We ran r2SCAN+rVV10 on ScCd2Sn in P4/mmm, No. 123 and found that its G-modulus is 42 GPa and its elastic modulus is 105 GPa.

When LiGe in R-3m, No. 166 is calculated with r2SCAN, the G-modulus is 15 GPa and the elastic modulus is 40 GPa.

When NbO-type WN is calculated with r2SCAN, the G-modulus is 245 GPa and the elastic modulus is 603 GPa. As measured, WN (phase not stated) has a Young's modulus of 390 GPa (single crystal).

We ran r2SCAN+U on MgCoO2 in P3m1 and found that its G-modulus is 41 GPa and its elastic modulus is 111 GPa.

When ScVCoB6 in Pbam, No. 55 is calculated with r2SCAN, the G-modulus is 213 GPa and the elastic modulus is 500 GPa.

We ran r2SCAN on LiSr2BrO6 in Fm-3m, No. 225 and found that its G-modulus is 66 GPa and its elastic modulus is 163 GPa.

When Lu2MoFe3 in R-3m, No. 166 is calculated with r2SCAN, the G-modulus is 51 GPa and the elastic modulus is 134 GPa.

When Cu3O2(O2) in P-1, No. 2 is calculated with r2SCAN+U, the G-modulus is 43 GPa and the elastic modulus is 115 GPa.